formula & symmetry & system & method & remark & result \\
\hline
pristine iridium (111) substrate & - & W atom (in C4O4W; bonded to 4 C, and to 3 Ir of the surface) of the adsorbed product of the step W(CO)5* → W(CO)4* + CO* (earlier: W(CO)6 dissociates at its bond to CO), θ = 0.98 nm⁻² & r²SCAN on r²SCAN+rVV10 geometries & the product may have lower forms & ground-state partial charge on W from Bader analysis 1.47 e; Bader charge on W in the core-hole state, including the charge of the hole 1.09 e; gain in QTAIM electron population of the adsorbate due to the core hole (exaggerates the charge transfer) 1.04 \\
one W atom on free-standing graphene with a six-atom hole (one ring) whose 6 rim atoms each carry one F & - & where it lands & r²SCAN+rVV10 & - & Bader effective charge of W, positive for electron loss 1.32 e; Hirshfeld spin moment of W 2.05 Bohr magnetons; N↑ − N↓ 2 Bohr magnetons; nearest-neighbor W–C distance 2.02 Å; nearest-neighbor W–F distance 2.33 Å \\
ScAl$_3$ & Pm$\bar{3}$m & W on Sc's site at the antiphase boundary on (111), displacement vector 1/2[1$\bar{1}$0] & r²SCAN (VASP) & - & Bader charge on W at the site closest to the fault plane -2.8 e; d$_{min}$(W–Al) at the site closest to the fault plane 2.674 Å; distance of the W atom from its nominal position when occupying the site nearest the fault plane 0.12 Å; Bader charge of W far from the fault -2.5 e; shortest W–Al bond length far from the fault 2.826 Å; off-center displacement of W far from the fault 0.01 Å \\
pristine tungsten (110) substrate & - & surface W atom (bonded to 10 W, and to Si of the adsorbate; level with the adsorbate-free surface's top heavy atom) beside intact adsorbed SiF4, θ = 0.88 nm⁻² & r²SCAN on r²SCAN+rVV10 geometries & partly dissociated, with a bond stretched by over 18%; at best metastable, as a reacted form is lower & ground-state partial charge on W from Bader analysis 0.02 e; Bader charge on W in the core-hole state, including the charge of the hole -0.62 e \\
monoclinic HfO$_2$ & - & W$_\text{i}$, charge +2, atom: W with 7 O at 2.05 to 2.32 Å and 3 Hf at 2.55 to 2.83 Å, part of the defect & r2SCAN & - & ground-state q$_{Bader}$(W) 1.59 e \\
W adatom on a free-standing 1H-MoSe$_2$ monolayer with a V_Se2 column vacancy (top and bottom Se of the same column missing) & - & relaxed adsorption geometry & r²SCAN+rVV10 & - & Bader effective charge of W, positive for electron loss 0.26 e; Hirshfeld spin moment of W 0.00 Bohr magnetons; N↑ − N↓ 0 Bohr magnetons; nearest-neighbor W–Mo distance 2.39 Å; nearest-neighbor W–Se distance 2.77 Å \\
W on Ta's site in amorphous Ta50Si20N30 & - & mean over sites & r2SCAN & a learned potential made the glass & Bader effective charge of W, positive for electron loss 0.56 e; W Bader volume 16.4 Å³; W magmom 0.0 Bohr magnetons; distance from W to its nearest neighbor 2.09 Å \\
monoclinic HfO2(010) between W(110) electrodes with 5.6 more O per nm² & - & W atom (bonded to 2 O at 2.04 to 2.21 Å, 1 N at 2.14 Å and 6 W at 2.69 to 3.25 Å; bonded to the added N; in the electrode's outer plane) at N on O's site (1.7 Å into the monoclinic HfO2(010) from the electrode's outer plane) in a stack & r2SCAN & one small model of the interface & Bader partial charge q of tungsten (ground state) 0.91 e \\
2H-WS$_2$ & P6$_3$/mmc & Cl$_\text{S}$-V$_\text{S}$ associate, 2H polytype, at the measured lattice, charge -1, atom: W with 4 S at 2.37 to 2.39 Å and 1 Cl at 2.43 Å, 2.4 Å from the defect & r2SCAN & - & ground-state q$_{Bader}$(W) 1.08 e; change in W Bader charge relative to the perfect crystal -0.28 e \\
2H-WSe2 & P63/mmc & Cl on Se's site next to O on Se's site, 2H polytype, at the measured lattice, charge +1 & r2SCAN & - & mean Bader charge per atom for 3 W atoms lying 1.8 Å from the defect center 1.32 e; mean Bader charge per atom for 6 Se atoms lying 3.5 Å from the defect center -0.53 e; mean Bader charge per atom for 5 Se atoms lying 3.8 Å from the defect center -0.52 e \\
amorphous SiO$_2$ with 4.1 OH groups/nm² & - & W atom (in F4W; bonded to 4 F, and to 2 O of the surface) of the adsorbed product of the step O-H* + O-WF5* → (O)2WF4* + HF (earlier: WF6 binds at O-H and loses F as HF), θ = 0.69 nm⁻² & r²SCAN on r²SCAN+rVV10 geometries & one small patch, and a learned potential made the glass; the surface is metastable, as it has a lower form; the product may have lower forms & ground-state partial charge on W from Bader analysis 3.32 e \\
Ru & P6$_3$/mmc & W on Ru's site at the I1 stacking fault on (0001) & r2SCAN & - & Bader charge on W at the site closest to the fault plane 0.87 e; d$_{NN}$(W), site closest to fault plane 2.681 Å; Bader charge of W far from the fault 0.91 e; d$_{NN}$(W) far from the fault 2.647 Å; relaxation volume far from the fault 2.3 Å³ \\
CuAl2 & I4/mcm & W on Al's site & r2SCAN & - & QTAIM atomic charge q(W) -0.98 e; μ(W) 0.0 Bohr magnetons; V$_{rel}$ -2.3 Å³; shortest W-Al interatomic distance 2.57 Å; shortest W-Cu interatomic distance 2.71 Å \\
bare Si(100), with buckled dimers (p(2×2)) & - & W atom (in C5O5W; bonded to 5 C, and to Si of the surface) of reacted W(CO)6 (split into C5O5W (on Si) and CO (on Si)), coverage 0.85 per nm² & r²SCAN on r²SCAN+rVV10 geometries & other products may be lower & ground-state partial charge on W from Bader analysis 1.43 e; Bader charge on W in the core-hole state, including the charge of the hole 1.09 e; gain in QTAIM electron population of the adsorbate due to the core hole (exaggerates the charge transfer) 0.40 \\
Ti$_3$SiC$_2$ & P6$_3$/mmc & vacancy-assisted W migration, Si-site substitutional–vacancy pair, vacancy also on the Si site & r2SCAN & - & q$_{Bader}$(W) at the transition state -1.08 e; magnetic moment of W at the transition state 0.0 Bohr magnetons; relaxation volume at the saddle point 2.5 Å³; shortest W–Ti separation in the transition-state geometry 2.47 Å; shortest W–Si separation in the transition-state geometry 2.53 Å \\
W(001)/o-Hf$_{0.5}$Zr$_{0.5}$O$_2$/W(001) capacitor with an excess of 6.0 O/nm² & - & W atom (bonded to 1 O at 2.16 Å and 10 W at 2.73 to 3.28 Å; bonded to the added O; 3.1 Å into the electrode from the electrode's outer plane that the polarization points towards) at interstitial O (3.0 Å into the electrode from the electrode's outer plane that the polarization points towards) in a stack & r2SCAN & one small model of the interface; the stack has a lower, rebuilt form & Bader partial charge q of tungsten (ground state) 0.19 e \\